compound & system & theory & remark & result \\
\hline
clean Ru(0001) & reaction Hf(OtBu)4 → Hf(OtBu)3* + OtBu* (Hf(OtBu)4 = tetrakis(tert-butoxo)hafnium) at a full inhibitor layer of 3-hexyne (bound by hexyne → C6H9* + ½ H2; 3.2 per nm²), less one molecule per cell,, 1.57 nm² of surface per supercell & optB88-vdW//r2SCAN+rVV10 & not checked against measurements; from a constrained structure, not a true saddle; the inhibitors move aside, over an unknown barrier & ETS relative to the separated reactants 2.23 eV; activation barrier from the adsorbed state 3.36 eV; change in transition-state energy on inhibition, inhibited minus uninhibited, most favourable site on each surface 4.16 eV \\
Cu2O(100) with 5.6 bridging OH per nm² (a model of copper's native oxide) & reaction [C2H5O]* + Hf(NMe2)4 → NMe2* + [C2H5O]Hf(NMe2)3 (Hf(NMe2)4 = tetrakis(dimethylamido)hafnium) at a full inhibitor layer of ethanol (bound by EtOH + OH* → C2H5O* + H2O; 5.6 per nm²), 1.43 nm² cell & HSE06-D3(BJ)//r2SCAN+rVV10 & not checked against measurements; a higher saddle may lie on the way; from a constrained structure, not a true saddle & ETS relative to the separated reactants 1.76 eV; activation barrier from the adsorbed state 2.40 eV \\
amorphous HfO2 with 6.7 OH per nm² & reaction [C5H7O2]* + HfCp2Cl2 → Cl* + [C5H7O2]Hf(C5H5)2Cl* (HfCp2Cl2 = dichlorobis(cyclopentadienyl)hafnium) at a full inhibitor layer of acetylacetone (enol) (bound by Hacac + OH* → C5H7O2* + H2O; 3.3 per nm²), less one molecule per cell,, 1.19 nm² cell & rev-vdW-DF2//r2SCAN+rVV10 & not checked against measurements; one patch of a glass that a learned potential made & ETS relative to the separated reactants 0.61 eV; activation barrier from the adsorbed state 1.20 eV; energy change of reaction from isolated reactants to adsorbed products 0.15 eV \\
clean amorphous Al2O3 surface & ligand transfer O* + NbF5 → O-NbF4* + F*, which hands F to a top Al atom (originally bonded to 3 O), periodic surface cell, 1.11 nm² in area & ωB97M-V//r2SCAN+rVV10 & not checked against measurements; a higher saddle may lie on the way; one patch of a glass that a learned potential made & transition state energy with respect to the separated reactants -2.59 eV; reverse activation barrier, Ea,rev 0.05 eV \\